DFT results

initially bare monoclinic ZrO2(-111), after adsorbing 10.5 HBr per nm², 1.33 nm² cell
functional: r2SCAN+rVV10
remark: a rebuilt layer, which a real surface needn't reach
mean net atomic charge (Bader) after modification, surface Zr with 1 added Br neighbors: 2.63 e